{"compound": "step CH3OH* → CH3O* + H* on DMPD-precovered Ru(0001) (1.3 DMPD/nm²)", "system": "1.59 nm² cell, dmpd: 2,4-dimethylpentadienyl", "method": "harmonic transition-state theory on RPBE//rev-vdW-DF2", "log10 of the rate constant of the forward reaction in s⁻¹ at 200 °C": 7.9, "log10 of the rate constant of the forward reaction in s⁻¹ at 300 °C": 8.7, "log10 of the rate constant of the forward reaction in s⁻¹ at 400 °C": 9.3, "log₁₀(k_−1/s⁻¹), reverse step, per site with θ = 1 for each reacting adsorbate, T = 300 °C": 4.6}
{"compound": "β-Ga2O3", "system": "In–S complex (In_Ga–S_O), spin-1/2 center with net charge +1 and roughly C1 symmetry, on the oxygen site surrounded by 3 Ga at 1.91 Å on average and the gallium site surrounded by 6 O at 2.00 Å on average", "method": "r²SCAN on HSE06 geometries", "remark": "this charge is never the stable one", "N↑ − N↓ summed over all Ga atoms [electrons]": 0.00, "N↑ − N↓ summed over all In atoms [electrons]": 0.04, "N↑ − N↓ summed over all O atoms [electrons]": 0.51, "N↑ − N↓ summed over all S atoms [electrons]": 0.46}
{"compound": "H-terminated Si(111) with an additional 3.5 H per nm²", "system": "recoil ejection of H from the surface, topmost H, bonded to 1 surface Si atom, initial velocity along the outward normal, 1.15 nm² supercell, T = 0 K", "method": "r²SCAN molecular dynamics", "remark": "this method missed its lab check on differences between elements' cohesive energies", "threshold recoil energy [eV]": 4.00, "ratio of the threshold recoil energy T_th to the fixed-atom removal energy E_rem": 1.10}
{"compound": "splitting of adsorbed O2 into 2 oxygen adatoms on the (211) surface of iridium precovered with 1.6 ethylcyclopentadienyl ligands per square nanometer", "system": "slab area 1.82 × 10⁻¹⁴ cm² per cell", "method": "rev-vdW-DF2", "remark": "this method missed its lab check on clean surfaces' barriers; no saddle was found on the path; the clean surface's cell may differ in width", "adsorbate-induced change in the proposed pathway's maximum energy with respect to the clean surface (gas reference) [eV]": -0.12}